Calculated properties

hexagonal ordered W0.4Mo0.6C in P-6m2 by LDA => density of states within about 0.2 eV of the Fermi level 0.194 states/eV per atom
trigonal LaPtSbO6 in P312, -0.8% biaxial strain in the (0001) plane by r²SCAN => volume 13.9 Å³ per atom
zinc-blende CdS, +2% uniaxial strain along [001] by LDA => energy relative to the unstrained cell 0.917 meV/atom, uniaxial stress, positive in tension 0.620 GPa
InGaS3 in Cmc21 by HSE06+D3(BJ) => volume 21.5 Å³ per atom
rhombohedral YGaH6 in R-3m by LAK => density of states within about 0.2 eV of the Fermi level 0.054 states/eV per atom
tetragonal Hf2Ti2O in P4/mmm by rSCAN => density of states within about 0.2 eV of the Fermi level 0.712 states/eV per atom
monoclinic Ag2HgSiSTe3 in Cm by MACE-MPA-0 (machine-learned potential) => formation energy -0.18 eV per atom
tetragonal HfThCl8 in I-4m2, +1.5% biaxial strain in the (110) plane by GGA-PBEsol => volume 24.8 Å³ per atom
cubic Bi3FeO in Pm-3m by TPSS (remark: not the ground state) => volume 23.0 Å³ per atom
hexagonal Zn4InGaO7 in P6_3/mmc, +2% uniaxial strain along [1-100] by r²SCAN (remark: without LO-TO splitting) => highest zone-center phonon frequency 636 cm⁻¹
monoclinic ordered HgS0.25Te0.75 in C2/m by MACE-MPA-0 (machine-learned potential) => volume 27.9 Å³ per atom
orthorhombic SrMgZn2HF7 in Amm2 by GGA-PBEsol => mean electron effective mass 0.72 electron masses